Simulation summary

Calculations on KLaTe2 (R-3m) with r2SCAN+rVV10 yield a density of 4.69 g/cm³, an energy above competing phases of -90 meV/atom and a cohesive energy of 4.28 eV/atom.

Calculations on BaAlF5 (P212121) with DFT (r2SCAN) yield a density of 4.59 g/cm³, an energy above competing phases of -6 meV/atom and a cohesive energy of 5.50 eV/atom. Experiment gives it a density of 4.53 g/cm³ (α, orthorhombic, powder).

Calculations on sodium hexafluorohafnate (Na2HfF6) (C2/c) with DFT (r2SCAN) yield a density of 5.20 g/cm³, an energy above competing phases of 23 meV/atom and a cohesive energy of 5.17 eV/atom.

Calculations on CaCdO2 (I4_1/amd) with DFT (r2SCAN) yield a density of 5.74 g/cm³, an energy above competing phases of -1 meV/atom and a cohesive energy of 4.46 eV/atom.

Calculations on LaNi2 (I4/mmm) with DFT (r2SCAN) yield a density of 7.66 g/cm³, a cohesive energy of 4.63 eV/atom and a states at Fermi level of 0.631 per eV per atom.

With DFT (r2SCAN), we obtain for K3InSiS4 (P2_1) a density of 2.48 g/cm³ and a cohesive energy of 3.54 eV/atom.

With DFT-PBE, we obtain for TeO2 (P21/c) a density of 5.20 g/cm³, an energy above competing phases of -92 meV/atom and a cohesive energy of 3.87 eV/atom. Experiment gives TeO2 (P41212) a cohesive energy of 241.8 kcal/mol, or 3.495 eV per atom. Experiment gives TeO2 (tetragonal, P41212) a density of 5.99 g/cm³ (298 K, X-ray density).

Calculations on AgAuF2 (I-42d) with DFT (r2SCAN) yield a density of 9.64 g/cm³, an energy above competing phases of 303 meV/atom, a cohesive energy of 2.74 eV/atom and a states at Fermi level of 0.37 per eV per atom.

Calculations on silver tetraiodozincate (Ag2ZnI4) (Pmn2_1) with DFT (r2SCAN) yield a density of 5.11 g/cm³, an energy above competing phases of 0 meV/atom and a cohesive energy of 2.23 eV/atom.

Calculations on NbSb2 (C2/m) with DFT (r2SCAN) yield a density of 8.13 g/cm³, an energy above competing phases of -99 meV/atom, a cohesive energy of 4.16 eV/atom and a states at Fermi level of 0.12 per eV per atom. As measured, it has a density of 8.22 g/cm³ (monoclinic).

Calculations on TbCoN2 (P4/mmm) with DFT (r2SCAN) yield a density of 8.80 g/cm³, an energy above competing phases of 132 meV/atom and a states at Fermi level of 0.32 per eV per atom.

Calculations on PtGeS (R3m) with DFT (r2SCAN) yield a density of 8.66 g/cm³, an energy above competing phases of 219 meV/atom and a cohesive energy of 4.63 eV/atom.

With r2SCAN+rVV10, we obtain for Ca2Si2I (R-3m) a density of 3.50 g/cm³, an energy above competing phases of 85 meV/atom, a cohesive energy of 3.96 eV/atom and a states at Fermi level of 0.34 per eV per atom.

Calculations on scheelite-type yttrium arsenate with DFT (r2SCAN) yield a density of 5.41 g/cm³, an energy above competing phases of 7 meV/atom and a cohesive energy of 5.67 eV/atom. In the lab, YAsO4 (chernovite (zircon type), I41/amd) shows a density of 4.85 g/cm³.

With r2SCAN+rVV10, we obtain for Ga4P4Se3S13 (P1) a density of 3.07 g/cm³ and a cohesive energy of 3.58 eV/atom.

Calculations on Mg2Ti3CN4 (R-3m) with DFT (r2SCAN) yield a density of 4.38 g/cm³, an energy above competing phases of 21 meV/atom, a cohesive energy of 5.86 eV/atom and a states at Fermi level of 0.06 per eV per atom.

Calculations on ThBi (Pm-3m) with DFT (LDA) yield a density of 12.73 g/cm³ and a states at Fermi level of 1.15 per eV per atom.

Calculations on cubic cesium potassium antimonide with r2SCAN+rVV10 yield a density of 3.54 g/cm³, an energy above competing phases of -33 meV/atom and a cohesive energy of 1.95 eV/atom.

Calculations on Ca3Cu2O4Cl2 (I4/mmm) with DFT (r2SCAN) yield a density of 4.00 g/cm³, an energy above competing phases of -5 meV/atom and a cohesive energy of 4.77 eV/atom.

With r2SCAN+rVV10, we obtain for Te2SeO7 (Pmn2_1) a density of 4.92 g/cm³, an energy above competing phases of 37 meV/atom and a cohesive energy of 3.70 eV/atom. Measurements on it find a density of 4.85 g/cm³ (X-ray diffraction).

Calculations on BaNiGe (Pnma) with DFT (r2SCAN) yield a density of 5.90 g/cm³, an energy above competing phases of -40 meV/atom, a cohesive energy of 4.07 eV/atom and a states at Fermi level of 0.65 per eV per atom.

Calculations on ordered PtCd0.5Zn0.5 (Pmmm) with DFT (r2SCAN) yield a density of 15.06 g/cm³, an energy above competing phases of 37 meV/atom, a cohesive energy of 3.96 eV/atom and a states at Fermi level of 0.21 per eV per atom.

With r2SCAN+rVV10, we obtain for molybdenum(VI) oxide (MoO3) (Pm) a density of 4.57 g/cm³, an energy above competing phases of 44 meV/atom and a cohesive energy of 5.69 eV/atom. In experiments on MoO3 (orthorhombic, Pnma), the density is 4.692 g/cm³. In experiments on MoO3 (rhombic, Pnma), the cohesive energy is 5.5367 eV per atom (0 K).

Calculations on Pd2GaSi (Fm-3m) with DFT (r2SCAN) yield a density of 9.07 g/cm³, an energy above competing phases of 203 meV/atom, a cohesive energy of 4.31 eV/atom and a states at Fermi level of 0.29 per eV per atom.

With r2SCAN+rVV10, we obtain for AcGaO3 (Cm) a density of 7.44 g/cm³, an energy above competing phases of 299 meV/atom and a cohesive energy of 5.83 eV/atom.

Calculations on LiBaSn3 (R-3m) with DFT (r2SCAN) yield a density of 5.33 g/cm³, an energy above competing phases of 27 meV/atom, a cohesive energy of 3.20 eV/atom and a states at Fermi level of 0.04 per eV per atom.

With r2SCAN+rVV10, we obtain for MgGa2I4 (C2/m) a density of 4.75 g/cm³, an energy above competing phases of 64 meV/atom and a cohesive energy of 2.63 eV/atom.

Calculations on Li2CrI6 (C2/m) with r2SCAN+rVV10 yield a density of 4.88 g/cm³, an energy above competing phases of 128 meV/atom and a cohesive energy of 2.51 eV/atom.

Calculations on K2Li3InO4 (P-1) with DFT (r2SCAN) yield a density of 3.46 g/cm³, an energy above competing phases of 20 meV/atom and a cohesive energy of 3.81 eV/atom.

Calculations on Sn2BrF3 (P-3m1) with r2SCAN+rVV10 yield a density of 4.88 g/cm³ and a cohesive energy of 3.88 eV/atom.

Calculations on LaBiOS2 (P4/nmm) with rev-vdW-DF2 yield a density of 6.23 g/cm³ and an energy above competing phases of 1 meV/atom.

With vdW-DF3-opt2, we obtain for potassium hexahydridoplatinate (K2PtH6) (Fm-3m) a density of 3.58 g/cm³ and an energy above competing phases of -89 meV/atom.